[Zn(CH2N5)(OH)(H2O)2](aq), tetrahedral, singlet, ligand bound by 1 ring N; ligand, in any protonation state: 5-aminotetrazolate by B3LYP-D4/C-PCM with 12 explicit outer waters → mean zinc–ring nitrogen bond length 2.000 angstrom, mean Zn–O(hydroxo) distance 1.911 angstrom, mean Zn–O(water) bond distance 2.049 angstrom, number of solute–outer water hydrogen bonds with the solute as donor 4, number of H-bonds accepted from outer-shell waters 5
[Zn(CH2N5)2(H2O)4](aq), octahedral, singlet, ligand bound by 2 ring N; ligand, in any protonation state: 5-aminotetrazolate by B3LYP-D4/C-PCM with 12 explicit outer waters → mean zinc–ring nitrogen bond length 2.103 angstrom, mean Zn–O(water) bond distance 2.201 angstrom, number of solute–outer water hydrogen bonds with the solute as donor 6, number of H-bonds accepted from outer-shell waters 7